Within LDA, MoTaNb6 (space group Cmcm) (remark: doubtful: it includes the strain energy of another functional's geometry) is found to have an energy of mixing from Nb3Mo and Nb3Ta in the I4/mmm structure of 1.782 meV/atom.